Calculated properties

SiO$_2$(101) (α-cristobalite, 4.9 single silanols/nm²), band of the symmetric C-H stretch of CH3 bonded to Hf (one mode per cell) at the reacting site after the step O-H* + HfCp2Me2 → O-Hf(C5H5)2Me* + CH4, cell covering 1.6 square nanometres
functional: DFT-PBEsol
remark: the product may have lower forms
average length of the stretching bonds: 1.107 angstrom